DFT results

Q: What does HSE06 hybrid DFT give for an O vacancy with added F near the interface of SiO2 on 4H-SiC(11-20) (0.6 Å into the amorphous SiO2 from interface 1) (remark: one site in one model; not checked against measurements)?
A: The binding energy (positive if bound) relative to interstitial F 5.4 Å into the amorphous SiO2 (Fermi level at the VBM of 4H-SiC) is 5.26 eV, the binding energy (positive if bound) relative to interstitial F 5.4 Å into the amorphous SiO2 (Fermi level at mid-gap of 4H-SiC) is 2.26 eV and the binding energy (positive if bound) relative to interstitial F 5.4 Å into the amorphous SiO2 (Fermi level at the CBM of 4H-SiC) is 0.59 eV.